Calculated properties

We ran a learned potential, in random cells that it relaxed and DFT didn't on hexagonal GaCdSm (P-62m) (pair: Cd Ga) and found that its MLFF-predicted energy of ordering for MLFF-relaxed structures not relaxed in DFT is 89 meV atom⁻¹.
When orthorhombic InNiMg (Fddd) is calculated with r²SCAN, the modulus of elasticity in shear is 38 GPa and the E is 99 GPa.
We ran the study of adsorption in HSE06+D4 (starting from r²SCAN's structures) on the (01-12) face of rhombohedral LaFe3B4O12 (R32) and found that its HSE06-D4 adsorption energy of OH is 1.41 eV.
When monoclinic TiHg7Cs8H8F48 (Cm) is calculated with r²SCAN, the incompressibility is 17 GPa.
We ran RPBE on the (102) face of stannite-type SnCdCu2Se4 (slab: large) (remark: relaxed again to a volume 9% larger than its try's) and found that its energy of adsorption of OH (GGA-RPBE) is -0.16 eV, its energy of adsorption of OOH (GGA-RPBE) is 3.29 eV and its ΔE_OH* − ΔE_OOH* calculated with RPBE is -3.451 eV.
We ran r²SCAN on monoclinic IrBiO4 (C2/c) and found that its modulus of elasticity in shear is 67 GPa and its E is 166 GPa.
When Ta3MoS8 (Cm) is calculated with r²SCAN+rVV10, the volume per atom is 19.1 Å3/atom.
We ran RPBE on the (110) surface of WSi (P4/nmm) (slab: large) and found that its energy of adsorption of CO (GGA-RPBE) is -1.54 eV.